{"compound": "amorphous multicomponent oxide with In, Ga and Zn cations in a mole ratio of 1:4:1", "system": "O atom (bonded to 1 Ga and 2 Zn at 1.83 to 1.97 Å), defect-free, melt-quenched sample 8", "method": "LAK on r²SCAN geometries", "remark": "such values missed their lab check; a learned potential made the glass; the sign means little, as η is near 1", "C_Q (e²qQ/h) of ¹⁷O [MHz]": 4.81}
{"compound": "RhAl", "space_group": "Pm-3m", "system": "Si migration by the vacancy mechanism, on Al's site, paired with a vacancy of Al, rich limits set by the pure elements or spontaneous vacancies, ignoring other compounds", "method": "optB86b-vdW on r²SCAN geometries", "remark": "the same calculation in r2SCAN missed its lab check; diffusion in real samples may be far faster", "Q with thermal equilibrium vacancies (Rh-rich limit) [eV]": 1.79, "Q with thermal equilibrium vacancies (Al-rich limit) [eV]": 3.52}